Calculated properties

Task: estimate the r2SCAN+rVV10+SOC result for the (101) intermetallic La5YAg4 surface [P4/mmm] (11.0 Å thick film).
Answer: workfunction 3.42 eV

Task: estimate the r2SCAN result for V(Si)^{0} in SrRhGe2Si [I4mm] (simulation box of 45 atoms).
Answer: density of states within about 0.4 eV of the Fermi energy 0.363 states/eV per atom

Q: What does rVV10 give for V(Nb)^{0} in zirconium niobium telluride ZrNbTe4 [C2/m] (36-site supercell, all Δμ = 0 relative to the elemental phases)?
A: The formation enthalpy is 2.09 eV.

Task: estimate the r2SCAN result for a (110)-oriented surface of Gd2Ge2O7 (gadolinium pyrogermanate) [C2/m] (16.6 Å thick film).
Answer: highest spin magnetic moment among all atomic sites 6.752 μB

Task: estimate the LDA result for a (010)-oriented surface of zirconium sulfide Zr2S3 [C2/m] (5.4 Å thick film) (remark: doubtful: it includes the strain energy of another functional's geometry).
Answer: surface energy 0.88 J/m^2

Task: estimate the EV93 result for a (10-10) film of TaW6 (about 10 Å thick ({541} on the underlying cubic axes), with Nb for the outermost W).
Answer: density of states within about 0.2 eV of the Fermi energy 0.707 states/eV per atom

Task: estimate the SCAN+rVV10 result for Y2Cr2CSi2 [C2/m].
Answer: density of states within about 0.4 eV of the Fermi energy 0.458 states/eV per atom

Q: What does AM05 give for the (110) Ti6C3O2 surface [C2/m] (8.7 Å thick film)?
A: The density of states within about 0.2 eV of the Fermi energy is 0.562 states/eV per atom.